Computed values

When triclinic CoSnF4 in P-1, #2 is calculated with r2SCAN+U and HSE06, the electronic permittivity is 3.05, the ionic permittivity is 17.3, the refractive index is 1.75, the birefringence is 0.091, the reflectance below the gap is 0.074 and the electronic polarisability is 8.03 Å³ per formula unit.